Task: estimate the HSE06+SOC result for In0.5625Ga0.4375Sb/In0.875Al0.125Sb on InAs0.3125Sb0.6875(001).
Answer: conduction-band edge of In₀.₈₇₅Al₀.₁₂₅Sb above that of In₀.₅₆₂₅Ga₀.₄₃₇₅Sb 0.208 eV, valence-band edge of In₀.₅₆₂₅Ga₀.₄₃₇₅Sb above that of In₀.₈₇₅Al₀.₁₂₅Sb 0.027 eV, computed energy gap of In₀.₅₆₂₅Ga₀.₄₃₇₅Sb 0.098 eV and computed energy gap of In₀.₈₇₅Al₀.₁₂₅Sb 0.333 eV

Task: estimate the r²SCAN+rVV10 result for MgAl₂O₄(110) (Fd3̄m) covered by BaTiO₃(110) (P4mm).
Answer: ideal work of separation (W_sep) 2.70 J/m2, shortest nearest-neighbour distance across the interface 1.83 angstrom and potential step due to the interface dipole -0.57 eV

Task: estimate the DFT (r2SCAN) result for a film of ScAg on SiGe(100).
Answer: interface energy per unit area -0.40 J/m2

Task: estimate the r²SCAN with HSE06 band edges result for Re2P on β-Ga2O3(100) (remark: this method failed its lab check).
Answer: n-type SBH 0.96 eV and p-type SBH 3.23 eV

Task: estimate the r²SCAN+rVV10 result for TiAl(001) (P4/mmm) covered by CaF₂(111) (Fm3̄m) (remark: an idealized interface; this method failed its lab check).
Answer: relaxed-ion interfacial 1/C -1.9 m²/F and added EOT (electronic + ionic response) -0.7 angstrom

Task: estimate the r²SCAN+rVV10 with HSE06 band edges result for R32 Ni3S2(10-11) on P-3m1 Pr2O2S(01-11) (remark: this method failed a lab check: a barrier's change between two metals on one substrate; 4f levels left out).
Answer: n-type SBH 1.48 eV and p-type SBH 2.39 eV

Task: estimate the r²SCAN+rVV10 with HSE06 band edges result for HfSSe on MoTe2 (remark: this method failed a lab check: barrier for holes).
Answer: valence-band edge of MoTe₂ above that of HfSSe 1.028 eV

Task: estimate the r²SCAN+rVV10 with HSE06 band edges result for the interface between Sr(001) and Li₂O(111).
Answer: n-type SBH 3.19 eV